When the reaction Hf(NMe2)4 → HfC8H24N4(H)* (in which the surface's O-H bond parts, with what it took from the surface in brackets; Hf(NMe2)4 = tetrakis(dimethylamido)hafnium) at a full inhibitor layer of 1,2-ethanedithiol (bound by ethanedithiol + OH* → C2H5S2* + H2O; 3.3 per nm²) on OH-terminated amorphous HfO₂ (6.7 OH nm⁻²) (cell footprint 1.19 nm²) is calculated with r²SCAN+rVV10 (remark: not checked against measurements; one patch of a glass that a learned potential made; other bonds change too), the reaction energy before product desorption, relative to the separated reactants is -1.34 eV.